Ta2MnFeRu4 (I4/mmm, tetragonal) was studied in WC, where its DOS within ~0.4 eV of EF equals 0.898 states/eV per atom, its spin polarisation near the Fermi level equals -10.00 % and its largest on-site spin moment equals 3.233 μB. Within TASK, LuGeNO2 (Imma) is found to have a CBM effective mass of 0.74 m_0. SeOF2 (P1, triclinic) (P = 1 GPa) was studied in B3LYP, where its theoretical minimum direct band gap equals 5.573 eV. Within HISS, Ga6AsSb5 (P3m1) is found to have a theoretical band gap of 0.29 eV.